Computed values

HSE06 (VASP, on a learned potential's structure) gives oxygen diffusion along O–Si⁴⁺–O around site 16 in model B of the Si(001)/SiO₂ interface (Si–O–Si bond angles of 143° and 152°) at an applied strain of +2.0% and a net charge of +1 a form. energy (ref. atom in c-Si and same-charge host) of 4.27 eV and a migration barrier height ΔEm of 0.911 eV.
PET-MAD (a learned potential) predicts that Si(110)/SiO₂ interface model E with P hopping along Si³⁺-O-Si³⁺ (site 21, θ(Si-O-Si) = 139°, net charge +1) has a form. energy (ref. atom in c-Si and same-charge host) of 4.58 eV and a reaction energy of the hop of -0.115 eV.
HSE06 hybrid DFT predicts that the boron diffusion jump along Si⁰–Si¹⁺–O in SiO₂/Si(001) interface model B (entry 66, d(Si–Si) = 2.44 Å, ∠Si–O–Si = 167°) for charge q = +1 has a form. energy (ref. atom in c-Si and same-charge host) of 1.14 eV, a reaction energy of the hop of -1.68 eV and a migration barrier height ΔEm of 1.01 eV.